Within r²SCAN, the W–vacancy pair moving on the Ti sublattice in rock-salt titanium mononitride is found to have a barrier to long-range migration in three dimensions of 4.40 eV and an energy at the top of the highest solute-atom jump of 4.40 eV.